Calculated properties

B4PN3 [Cm] | DFT-LDA | bulk modulus B: 297 GPa
Pb4Sn4S4Te3Se [R3m] | PET-OMat-S (machine-learned potential) | bulk modulus B: 34 GPa